DFT results

As measured, SiO2 (P3221) has a formation enthalpy of -911 kJ/mol (α quartz, 298.15 K). According to MS2, alpha-quartz SiO2 (space group P3221) (remark: doubtful: it includes the strain energy of another functional's geometry) has a formation energy of -2.91 eV/atom.
According to AM05, a neutral vacant Sb site in cubic Na3SbO3 (space group I-43m) (28-atom cell) has a net spin moment of the cell of 3 μB and a largest spin moment on one atom of 0.675 μB.
At the DFT-PBEsol level, the (11-20) surface of BAlNP (space group R3m) (7.9 Å film) shows a surface energy of 1.64 J/m2.
At the DFT-PBEsol level, hexagonal Hf5Zr (space group P-6m2) shows a density of states within about 0.2 eV of the Fermi level of 0.823 states/eV per atom, a shear modulus (Hill average) of 52.35 GPa, a Young's modulus (Hill average) of 135.7 GPa, an elastic constant C11 of 181.5 GPa, an elastic constant C12 of 72.40 GPa and an elastic constant C13 of 72.55 GPa.
At the r2SCAN+D3(BJ) level, a two-dimensional crystal of gray arsenic (1 layer) shows a cleavage energy of 0.34 J/m2.
At the DFT-HSE06 level, monoclinic Ge2SiN4 (space group Pm) shows a computed widest gap near the Fermi level of 4.747 eV and a computed gap between filled and empty levels of 4.747 eV.
At the DFT-PBE level, a (001)-oriented surface of orthorhombic Ti3CN2 (space group Immm) (9.0 Å film) shows a work function of 2.99 eV.
According to DFT-PBE, a neutral vacant Se site in trigonal Cd2HgS2Se (space group P3m1) (under +1.6% of biaxial strain in the (0001) plane (on the ordered crystal's own axes), 24-atom cell) has a mean outward shift of the defect site's first shell of neighbours of -0.161 Å.
According to PBE+D3, the (100) surface of PbSn3O8 (space group Cmmm) (3.4 Å film) (remark: doubtful) has a work function of 5.83 eV.
According to PET-OMat-S (machine-learned potential), a Ni substitutional on Ir in C15 CaIr2 (1 in 16) has a substitution energy of 0.17 eV.
At the rev-vdW-DF2 level, rhombohedral SnBiSbTe4 (space group R3m) shows a volume of 33.3 Å³/atom.
According to DFT-PBE, a sheet of C (remark: doubtful) has a work function of 4.26 eV.